Computed values

We ran PBE0-D3(BJ)//ωB97X-D3(BJ) on the gas-phase ion-pair formation e⁻ + AlH2(SMe) → AlH(SMe)⁺ + H⁻ + e⁻ (remark: not checked against measurements) and found that its thermochemical threshold at 0 K is 9.77 eV.
We ran ωB97M-V//ωB97X-D3(BJ) on the gas-phase dissociative electron attachment e⁻ + Ru(allyl)I(CO)2 → RuI(CO)2 + allyl⁻ (remark: not checked against measurements) and found that its thermochemical threshold at 0 K is 1.97 eV.
When the gas-phase dissociative ionization e⁻ + Rh(MeCp)(cod) → Rh(cod)⁺ + MeCp + 2 e⁻ (cod: 1,5-cyclooctadiene) is calculated with PBE0-D3(BJ)//ωB97X-D3(BJ) (remark: not checked against measurements), the thermochemical threshold at 0 K is 9.75 eV.
We ran PBE0-D3(BJ)//ωB97X-D3(BJ) on the gas-phase dissociative electron attachment e⁻ + TeH(NMe2) → Te(NMe2)⁻ + H (remark: not checked against measurements) and found that its thermochemical threshold at 0 K is 0.89 eV.
We ran ωB97M-V//ωB97X-D3(BJ) on the gas-phase ion-pair formation e⁻ + isoprene → CH3C(CH2)CHCH⁺ (rearranged) + H⁻ + e⁻ (parent molecule: 2-methyl-1,3-butadiene) (remark: not checked against measurements) and found that its thermochemical threshold at 0 K is 10.67 eV.
When the gas-phase dissociative electron attachment e⁻ + Mo(NtBu)2(NH2) → Mo(NtBu)(NH2) + NtBu⁻ is calculated with B2GP-PLYP-D3(BJ)//ωB97X-D3(BJ) (remark: not checked against measurements), the thermochemical threshold at 0 K is 4.97 eV.
We ran r2SCAN-D4//ωB97X-D3(BJ) on dissociative electron ionisation of an isolated SnH(NH₂)₂ molecule into Sn(NH₂)₂⁺, atomic hydrogen and 2 outgoing electrons (remark: not checked against measurements) and found that its thermochemical threshold at 0 K is 9.47 eV.
We ran CCSD(T)//ωB97X-D3(BJ) on electron-impact dissociative attachment of ScCl₃(AsH₃) gas forming ScCl₂(AsH₃) and Cl⁻ (remark: not checked against measurements) and found that its thermochemical threshold at 0 K is 1.99 eV.
When the gas-phase dissociative electron attachment e⁻ + AsH2(OMe) → AsH2 + OCH3⁻ is calculated with CCSD(T)//ωB97X-D3(BJ) (remark: not checked against measurements), the thermochemical threshold at 0 K is 1.33 eV.
When the electron-induced cleavage of a free Si(SH)₃ molecule into neutral Si(SH)₂, the SH⁺ fragment ion and 2 outgoing electrons is calculated with CCSD(T)//ωB97X-D3(BJ) (remark: not checked against measurements), the thermochemical threshold at 0 K is 12.22 eV.
We ran ωB97M-V//ωB97X-D3(BJ) on the gas-phase dissociative electron attachment e⁻ + PH2(iPr) → PH(iPr)⁻ + H (remark: not checked against measurements) and found that its thermochemical threshold at 0 K is 2.41 eV.
We ran CCSD(T)//ωB97X-D3(BJ) on the gas-phase ion-pair formation e⁻ + Mo(CO)(PF3) → Mo(PF3)⁻ + CO⁺ + e⁻ (remark: not checked against measurements; some of this molecule's thresholds have a large triples correction; a ground state's spin is unsure) and found that its thermochemical threshold at 0 K is 14.71 eV.